crystal & case & method & remark & isotropic ¹⁷⁷Hf hyperfine coupling a [MHz] & axial ¹⁷⁷Hf hyperfine coupling b (A∥ = a + 2b) [MHz] \\
\hline
baddeleyite-type HfO2 & Co replacing Hf, charge -1, spin 2, about C1 symmetry, nucleus: Hf with 7 O at 2.04 to 2.26 Å, 3.81 Å from the atom with the most spin & r2SCAN on HSE06 geometries & hardly checked against measurements for such a metal; the isotropic part lacks core polarization & 6.44 & 0.53 \\